r2SCAN+U predicts that LiFe$_{4}$CrO$_{8}$ (C2/m) has a Cr local moment of 2.36 Bohr magnetons. r2SCAN meta-GGA predicts that CsCl-type CeHg (Pm-3m) has a mass density of 9.87 g cm⁻³. r2SCAN meta-GGA predicts that Rh2TbSi2 (I4/mmm) has an absorptive part of the interband relative permittivity at 0.5 eV of 44, an absorptive part of the interband relative permittivity at 0.75 eV of 38, an absorptive part of the interband relative permittivity at 1 eV of 36, an absorptive part of the interband relative permittivity at 1.25 eV of 24, an absorptive part of the interband relative permittivity at 1.5 eV of 22 and an absorptive part of the interband relative permittivity at 2 eV of 17. r2SCAN meta-GGA predicts that LiAm$_{2}$O$_{3}$ (Immm) has a Fermi-level DOS including spin-orbit effects of 0.84 per eV per atom.